Within r²SCAN, a thallium substitutional on gallium in Zr₂Pt₂GaBi intermetallic (I4̄2d, #122) (1 of 4 replaced) is found to have a calculated widest gap near the Fermi level of 1.020 eV and a calculated gap between filled and empty levels of 1.020 eV.
Within r²SCAN, a neutral lanthanum vacancy (next to 1 Ge, 2 S and 3 Te) in Ge₂La₆STe₃ (P1̄, #2) (36-atom supercell, elemental reference states) is found to have a formation energy of 2.91 eV.
A fluorine substitutional on nitrogen (next to 4 Hf and 2 W) in hafnium tungsten nitride HfW₃N₂ (P4mm, #99) (1 of 8 replaced) was studied in vdW-DF, where its density of states within about 0.4 eV of the Fermi level equals 0.400 states/eV per atom.
Within r²SCAN, a neutral gallium-on-magnesium antisite defect in Ca₂Mg₃Ga intermetallic (R3̄m, #166) (simulation box of 24 atoms) is found to have a mean outward shift of the defect site's first shell of neighbours of -0.044 Å and a largest shift of a host atom of 0.092 Å.
RuCo3Ni3 (R3m) was studied in GGA-PBEsol, where its density of states within about 0.2 eV of the Fermi level equals 1.343 states/eV per atom, its spin polarisation near the Fermi level equals -52.72 % and its largest spin moment on one atom equals 1.714 μB.
The (100) surface of Ta4Ga2N (Pbam) (7.2 Å film) was studied in r2SCAN+SOC, where its work function equals 4.44 eV.
A nickel substitutional on palladium (12-fold site) in palladium silver silicide Pd₅AgSi (P4/mmm, #123) (1 of 20 replaced) was studied in SevenNet-l3i5 (machine-learned potential), where its substitution energy equals 0.74 eV.
Within HSE, a neutral silver vacancy (6-fold site) in Sr₃Ag₈In₃ intermetallic (C2/m, #12) (28-atom supercell, elemental reference states) (remark: doubtful: it includes the strain energy of another functional's geometry) is found to have a formation energy of 0.41 eV.
Within HSE, the barium strontium iridium oxide Ba₂SrIrO₆ (C2/m, #12) is found to have a density of 6.890 g/cm³, a mean distance to the nearest neighbour of 2.133 Å, a lattice constant a of 10.40 Å, a lattice constant b of 6.006 Å, a lattice constant c of 6.120 Å and a β of the conventional cell of 124.9 °.
Within MACE-MPA-0 (machine-learned potential), In₃LaMg₃Y₂Zn₆ (C2, #5) is found to have a formation energy of -0.31 eV/atom.
The (010) surface of MgCd4SeTe4 (Cm) (9.1 Å film) was studied in TM, where its ionization potential equals 5.54 eV.
A tantalum substitutional on calcium in strontium calcium rhodium germanide SrCaRh₂Ge₂ (P4mm, #99) (1 of 4 replaced) was studied in r²SCAN, where its substitution energy equals 2.10 eV.
The (110) face of BaPtPdAl₂ intermetallic (Cmme, #67) (film 8.9 angstroms in thickness) was studied in GGA-PBEsol, where its surface energy equals 0.95 J/m2.
Within r2SCAN+rVV10, a chlorine substitutional on fluorine (site 1 of 2) in a sheet of palladium tantalum fluoride PdTaF₆ (1 of 24 replaced) is found to have a work function of 6.08 eV.
Within HSE, the (010) face of H₂Rb₂Te (C2/c, #15) (film 11.8 angstroms in thickness) is found to have an electron affinity of 1.04 eV.
Within GGA-PBEsol, the (110) surface of InAl5 (P4/mmm) (10.4 Å film) is found to have a work function of 4.20 eV.
Within BEEF-vdW, a bismuth substitutional on tellurium (next to 3 Ti) in titanium platinum telluride TiPtTe₄ (P3̄m1, #164) (1 of 16 replaced) (remark: doubtful) is found to have a density of states within about 0.4 eV of the Fermi level of 0.468 states/eV per atom.
The (101̄0) face of Bi₂GeZr₆ (P6̄2m, #189) (film 19.8 angstroms in thickness) was studied in r²SCAN, where its mean distance to the nearest neighbour equals 2.857 Å, its distance between the film's outermost nuclei equals 17.96 Å and its shortest distance between two atoms equals 2.717 Å.
Within r²SCAN, the (100) face of Cl₅Cs₂MoO (I4mm, #107) (film 3.6 angstroms in thickness) is found to have a largest spin moment on one atom of 0.480 μB.
A neutral Al-on-Ru antisite in Ru2CoPtAl4 (Cmmm) (32-atom cell, from the pure elements) was studied in BEEF-vdW (remark: doubtful: it includes the strain energy of another functional's geometry), where its formation energy equals 1.35 eV.
Within r²SCAN, the (001) face of Ba₂Pb intermetallic (Pnma, #62) (film 15.9 angstroms in thickness) is found to have a mean distance to the nearest neighbour of 3.534 Å, a distance between the film's outermost nuclei of 14.73 Å and a shortest distance between two atoms of 3.389 Å.
A neutral iron vacancy (site 1 of 3) in Fe₅Co₆Ga intermetallic (Immm, #71) (24-atom supercell, elemental reference states) was studied in r2SCAN+rVV10 (remark: doubtful: it includes the strain energy of another functional's geometry), where its formation energy equals 3.38 eV.
Within PBEsol+DMFT, CoSeBr (Pmmn) is found to have a largest lasting moment of a d shell in the paramagnet of 0.174 μB and a largest instantaneous moment of a d shell of 1.360 μB.
Fe₄CoNi₃Pt₄ intermetallic (Imm2, #44) was studied in EAM (force field), where its highest zone-centre vibration of the computed cell equals 320.0 cm⁻¹ and its energy of mixing from FeCoPt and FeNiPt in the P63/mmc structure equals -0.064 meV/atom.